Calculated properties

r²SCAN run on AgGePS(010) surface in Pca2_1 finished: surface energy = 0.23 J/m²
r²SCAN run on Tl3PdSr2(31-2) surface in Cm finished: surface energy = 0.62 J/m²
r2SCAN+rVV10 run on PtLa3I3(210) surface in I4_132 finished: surface energy = 0.59 J/m²
r²SCAN run on Sn2MoNb4Si(001) surface in I4/mcm finished: surface energy = 1.87 J/m²
r2SCAN+rVV10 run on Zr4CaS8(0001) surface in R-3m finished: surface energy = 0.48 J/m²
r²SCAN run on La4GeSe3(001) surface in I4/mmm finished: surface energy = 0.63 J/m²
r²SCAN run on GdTa3O9 in Pnma, (001) surface finished: surface energy = 1.14 J/m²
r²SCAN run on CuNiY(111) surface in Pmma, spin polarisation off finished: surface energy = 1.26 J/m²
r²SCAN run on WYC2(101) surface in Pnma finished: surface energy = 1.90 J/m²
r²SCAN run on ReMoV2(221) surface in Fm-3m finished: surface energy = 3.47 J/m²
r²SCAN run on Mg8PdPt2 in Immm, (123) surface finished: surface energy = 0.99 J/m²
r²SCAN run on CuTi5Sb3(10-10) surface in P6_3/mcm finished: surface energy = 1.24 J/m²
r²SCAN run on BiTmSr2O6(111) surface in P2_1/c finished: surface energy = 1.27 J/m²
r²SCAN run on In16CoSi15O48(110) surface in P312 finished: surface energy = 0.97 J/m²
r²SCAN run on AlZr3N(001) surface in Cmcm finished: surface energy = 1.98 J/m²
r²SCAN run on Cu32Ba16O31S(103) surface in Imm2 finished: surface energy = 0.72 J/m²
r²SCAN run on ZrCo2B2 in I4/mmm, (105) surface, no spin finished: surface energy = 2.89 J/m²
r²SCAN run on ZrHo2CaN4(010) surface in Fmm2 finished: surface energy = 1.21 J/m²
r2SCAN+rVV10 run on BiSnIn(103) surface in Pnma finished: surface energy = 0.47 J/m²
r2SCAN+rVV10 run on indium monoantimonide(311) surface finished: surface energy = 0.64 J/m²
r²SCAN run on L12 InMg3(221) surface finished: surface energy = 0.67 J/m²
r²SCAN run on Al2MgGe2(20-21) surface in P-3m1 finished: surface energy = 0.77 J/m²
r²SCAN run on RhYO3(301) surface in Pnma (remark: may be polar) finished: surface energy = 1.96 J/m²
r2SCAN+rVV10 run on GeSi2Se6(110) surface in Ibam finished: surface energy = 0.12 J/m²